Calculated properties

An O atom (bonded to 2 In and 1 Zn; 3.53 Å from the defect) at an O vacancy holding one H (charge +1; as H on metal; the missing O was bonded to 2 Ga and 1 Zn; nearest metals Ga at 1.8 Å, Zn at 2.0 Å, Ga at 2.8 Å, Zn at 3.2 Å and In at 3.3 Å) in amorphous InGaZnO4 (a-InGaZnO4) was studied in DFT (r2SCAN) (remark: not checked against measurements; a learned potential made the glass; without the cell's charged background, about 0.2 eV higher per unit of positive charge; with the core hole its sign may differ), where its initial-state chemical shift of the O 1s binding energy from its mean in the defect-free film equals -0.22 eV and its O 1s binding energy shift in the initial-state approximation, relative to the same atom without the defect equals 0.01 eV.